When Zn5Cd2Se7 in R3m is calculated with DFT (PBEsol), the theoretical Eg is 0.74 eV.
When hcp Fe in P63/mmc (+1.2% shear strain between [11-20] and [1-100]) is calculated with DFT-LDA, the theoretical Eg is 0.00 eV. In the lab, unstrained Fe (phase not stated) shows a band gap of 0 eV (a metal, no gap).
We ran mBEEF on TcUC2 in Pnma (+1.5% shear strain between [001] and [100]) and found that its theoretical Eg is 0.00 eV.
When C8H18N2S4 in C2/m is calculated with HSE06+D3, the theoretical Eg is 2.93 eV.